Computed values

| Crystal | Case | Functional | Remark | ¹¹⁵In quadrupolar coupling constant C_Q [MHz] |
|---|---|---|---|---|
| amorphous InGaZnO$_4$ quenched at 3 K/ps | In atom (bonded to 6 O; 2.58 Å from the defect) at interstitial H (charge +1; as a hydroxyl; nearest metals In at 2.6 Å, Zn at 2.6 Å, In at 2.6 Å, Ga at 2.7 Å and Zn at 2.9 Å) | HSE06 on r2SCAN geometries | such values missed their lab check, which had only other elements; a learned potential made the glass; includes a lasting rearrangement of the glass | 232 |